Simulation summary

## hexagonal-diamond Ge (P63/mmc), -1.2% biaxial strain in the (11-20) plane
GFN1-xTB (tight binding) results
wavenumber of the lowest-lying optical phonon at the Brillouin zone centre (negative if imaginary): 46.46 1/cm

## Hf2IrCo3 (No. 166)
r²SCAN results
ρ_calc: 13.77 g/cm^3
average nearest-neighbor distance: 2.575 Å
⟨d⟩ from the Hf site to its 16 NNs: 2.967 Å

## Ruddlesden-Popper Ba2SnO4 (I4/mmm), +1% uniaxial strain along [001], other dimensions held
r²SCAN results
ΔE vs. the undeformed cell: 0.789 meV/atom
uniaxial stress σ (positive in tension): 1.876 GPa

## Ga2AlP3 (No. 119), -0.75% (001) biaxial strain
GGA-PBEsol results
mean atomic volume: 20.1 Å3/atom

## PdAu (No. 12)
HSE results
density of states within about 0.2 eV of the Fermi energy: 0.318 states/eV per atom
⟨vF⟩: 7.073 10⁵ m/s

## LaRu (No. 194)
WC results
remark: doubtful
density of states within about 0.2 eV of the Fermi energy: 0.534 states/eV per atom

## Ba3Mg3AsP2H3 (No. 146)
MACE-MPA-0 (machine-learned potential) results
elastic stiffness constant C44: 36.62 GPa
polycrystalline Poisson's ratio ν (Hill average): 0.241
longitudinal sound speed in the polycrystalline material: 4.657 km/s
shear sound speed (polycrystalline): 2.719 km/s
Debye temperature ΘD from the average sound velocity: 322.2 K

## HfSn2PtS8 (No. 12), -1.5% (100) biaxial strain
DD-r2SCANH+SOC results
calculated band gap: 1.75 eV

## AgGeSeS2 (No. 12), +3% (001) biaxial strain
r2SCAN+D3(BJ) results
remark: without LO-TO splitting
highest optical phonon frequency at Γ: 397 1/cm

## K2Li2SeTe (P4mm)
r²SCAN results
ΔHf: -1.32 eV/atom

## W2MoNi (P4/mmm)
r²SCAN results
product of resistivity and electron mean free path in the ab plane: 6.163 10⁻¹⁶ Ω m²
c-axis resistivity–mean free path product: 6.496 10⁻¹⁶ Ω m²

## SnHfSi2O8 (No. 65)
GGA-PBEsol results
orientationally averaged effective hole mass (harmonic average): 1.538 mₑ
G_Hill: 130.9 GPa
VRH-averaged elastic modulus E: 333.7 GPa
polycrystalline Poisson's ratio ν (Hill average): 0.275
longitudinal sound speed in the polycrystalline material: 7.969 km/s